AlNbMoO7 (P-3m1, #164) | r²SCAN+rVV10 | density 4.03 g/cm^3 | energy relative to competing phases 196 meV atom⁻¹ | cohesive energy 6.17 eV per atom
V3O4 (I4_1md, #109) | r2SCAN | density 4.80 g/cm^3 | energy relative to competing phases 5 meV atom⁻¹
Ti4Mn5FeSi2 (P2/m, #10) | r2SCAN | density 5.86 g/cm^3 | cohesive energy 4.45 eV per atom | DOS at EF 0.55 per eV per atom
LuWN3 (Pnma, #62) | r2SCAN | density 11.62 g/cm^3 | cohesive energy 6.46 eV per atom | DOS at EF 0.002 per eV per atom
BiTi2O6 (C2/c, #15) | r²SCAN+rVV10 | density 6.33 g/cm^3 | energy relative to competing phases 32 meV atom⁻¹ | cohesive energy 5.90 eV per atom
Cs4AgI3 (Im-3m, #229) | r2SCAN | density 4.40 g/cm^3 | energy relative to competing phases 37 meV atom⁻¹ | cohesive energy 2.47 eV per atom
Zr2Ag9As5 (P2_1/m, #11), spin polarization neglected | r²SCAN+rVV10 | density 8.59 g/cm^3 | cohesive energy 3.79 eV per atom | DOS at EF 0.214 per eV per atom
Ga2GeSi2Te3 (R3m, #160) | optB86b-vdW | density 4.86 g/cm^3 | energy relative to competing phases 49 meV atom⁻¹